DFT results

1. Ba$_4$ZnN$_3$F [I4mm]: r2SCAN+rVV10 net magnetic moment μ 0.00 μB per atom
2. LaRhAs [P4/nmm]: r2SCAN+rVV10 net magnetic moment μ 0.31 μB per atom